DFT results

ωB97M-V//r2SCAN+rVV10 run on bulk solid ZnO (P63mc), etch reaction ZnO(s) + 2 HCl(g) + DME(g) → ZnCl2(DME)(g) + H2O(g) (DME = 1,2-dimethoxyethane) (remark: only r2SCAN+rVV10 has a lab check's verdict) finished: total reaction energy per atom removed = -1.13 eV
r2SCAN-D4/SMD//B3LYP-D4 run on Ge–H bond cleavage in Ge(OH)3-H by HF2⁻ in aqueous solution, with 3 extra explicit water molecules and 1 M etchant, via an associative route (remark: this method missed its lab check; the change with temperature is unreliable; ωB97M-V's barriers for Ge and SiGe are far above those from measured etch rates) finished: decadic logarithm of the Eyring–Polanyi rate per bond in s⁻¹ at 80 °C with etchant at 1 mol dm⁻³ = -1.6
optB88-vdW//r2SCAN+rVV10 run on Cu2O(100) with 5.6 bridging OH per nm² (a model of copper's native oxide), TiCl4 adsorbed, 1.43 nm² cell (remark: not checked against measurements; includes a rearrangement of the surface) finished: molecular ΔE_ads (negative for binding) = -1.09 eV
r2SCAN meta-GGA run on tetragonal intermetallic TiAl3 (I4/mmm), hydrogen trapped by the aluminum vacancy, energetically preferred Al site, H adjacent to 2 Ti and 2 Al, includes forming the vacancy, H2 gas as the hydrogen source, removed atom going to pure aluminum (remark: not checked against measurements) finished: solution energy E_sol excluding zero-point energy = 2.18 eV, solution energy E_sol including zero-point energy = 2.19 eV
r2SCAN+rVV10 run on Au single atom on a free-standing 1H-WSe2 monolayer with a single O-for-Se substitution in the top Se layer, adsorption site on approach from below (remark: this method missed its lab check) finished: z − z_mid, with z_mid the mid-plane of the sheet = -3.96 Å
r2SCAN meta-GGA run on N vacancy near the Si3N4/polar-GaN interfaces, 5.3 Å into amorphous Si3N4 from interface 2 (N face, (000-1), of GaN), site bonded to 3 Si (remark: one site in one model; includes a wider rearrangement of the stack; the defect moves or rebonds away from this site; not converged with the cell's size; the same calculation in HSE06 missed its lab check) finished: ε(+3/+1) − E_VBM, GaN = 1.02 eV
harmonic transition-state theory on optB88-vdW//rev-vdW-DF2 run on reaction Pt(MeCp)(CH2)(CH3)2* → Pt(MeCp)(CH3)2* + CH2* on Si-terminated PtSi(011) (axes b < a < c) (remark: the same calculation in rev-vdW-DF2 missed its lab check on barriers; the barrier may be far too high, as the path may not begin at the reactant's lowest pose) finished: 200 °C forward rate constant, log10(k/s⁻¹) = 0.8, 300 °C forward rate constant, log10(k/s⁻¹) = 3.0, 400 °C forward rate constant, log10(k/s⁻¹) = 4.7, lg(k_rev/s⁻¹) at 300 °C, site-normalised, unit coverages = 1.3
DD-PBE0 on HSE06 geometries run on sinoite (Si2N2O), V_N–Al_Si complex, charge -1, spin 1/2, about C1 symmetry, nucleus: N with 3 Si at 1.70 to 1.74 Å, 1.74 Å from the atom with the most spin finished: ¹⁴N isotropic hyperfine coupling constant = 26.8 MHz, axial part b of the ¹⁴N hyperfine interaction (A∥ = a_iso + 2b) = 2.21 MHz, ¹⁴N NQCC = -2.17 MHz, spin-up minus spin-down electron count in the atom's Voronoi cell = 0.049 electrons
DFT-LDA run on layered hexagonal (held flat) GaN with Ca on 16.7% of the cation sites and Ge on 16.7% of the cation sites, stress-free, one quasi-random Ga32Ca8Ge8N48 cell (remark: not checked against measurements) finished: a = 3.402 Å, c = 4.569 Å
HSE06+rVV10 on r2SCAN+rVV10 geometries run on Sr adatom on free-standing graphene with a divacancy (remark: not checked against measurements; assumes that the spin changes freely) finished: E_b for penetration through the sheet, from the landing site = 4.98 eV
PBE0-D3(BJ)//ωB97X-D3(BJ) run on gas-phase reaction e + TaCl(OH) → Ta(OH) + Cl⁺ + 2e (remark: not checked against measurements; a ground state's spin is unsure) finished: thermochemical threshold E_th(0 K) = 18.30 eV
optB88-vdW//r2SCAN+rVV10 run on methylated amorphous SiO2 as a model for SiOCH, with 2.8 Si–CH3 nm⁻² and 1.4 OH nm⁻², reaction O-H* + Ru(dmbd)(CO)3 → O-Ru(CO)3(dmbd·H)* (Ru(dmbd)(CO)3 = tricarbonyl(2,3-dimethylbutadiene)ruthenium) at a full inhibitor layer of (dimethylamino)trimethylsilane (bound by SiMe3(NMe2) + H* → SiC3H9* + C2H7N; 0.7 per nm²), in-plane cell area 1.45 nm² (remark: not checked against measurements; one patch of a glass that a learned potential made; the slab may have a lower form) finished: E(adsorbed products) − E(separated reactants) = -0.11 eV